Benchmark for B2 DyZn

Lattice constant a
- calculated, DFT-PBE: 3.614 Å
- lab: 3.562 Å (CsCl type, 298 K)
- lab: 3.563 Å (CsCl type)